Calculated properties

| Compound | Space group | System | Theory | Remark | Result |
|---|---|---|---|---|---|
| NiSe₂ | C2/m | - | r2SCAN | - | density of states within about 0.2 eV of the Fermi level 0.530 states/eV per atom |
| W4IrPtNi2Al8 | Fmm2 | - | LDA | doubtful: it includes the strain energy of another functional's geometry | formation energy -0.33 eV/atom |
| Sc₃Al | Pm-3m | at the lattice parameters of Sc₃Sn | SCAN | - | density of states within about 0.2 eV of the Fermi level 1.514 states/eV per atom; mean Fermi velocity 2.291 10⁵ m/s |
| La₂S₂HF | Ama2 | - | r2SCAN | - | mean electron effective mass 0.48 m_e |